DFT results

## polar Pca2_1 Hf₀.₅Zr₀.₅O₂(001) slab between the O faces of two IrO₂(100) electrodes shorted together, 8 cation planes thick, ordered alloy, rutile IrO2 strained to fit the film, abrupt single-domain model, polarization counted from cubic fluorite, with 1 O added for each outermost cation at its top interface, polarized away from the top interface, at the interface that the polarization points away from
r²SCAN+rVV10 results
remark: not checked against measurements; the film became distorted at an interface; the film reconstructed here
areal density of contacts between zirconium in the film and iridium in the electrode: 5.0 per nm²
length of the shortest contact between zirconium in the film and iridium in the electrode: 3.29 Å
average Zr–Ir contact length (Zr in the film, Ir in the electrode): 3.36 Å
areal density of contacts between hafnium in the film and iridium in the electrode: 3.8 per nm²
length of the shortest contact between hafnium in the film and iridium in the electrode: 3.39 Å
average Hf–Ir contact length (Hf in the film, Ir in the electrode): 3.58 Å